Calculated properties

[r2SCAN+rVV10] bare rhodium (111) facet, etch step CCl4(g) → CCl3 (on 2 Rh) + Cl (on 3 Rh), where the CCl3 is held only through its Cl, with no bond from its C to the surface (CCl4 breaking its C-Cl bond), 0.99 nm² cell (remark: r2SCAN+rVV10's magnetism here may be an artefact): q_Bader(C, reacting atom) at the TS = 0.38 e, q_Bader(Cl, reacting atom) at the TS = -0.29 e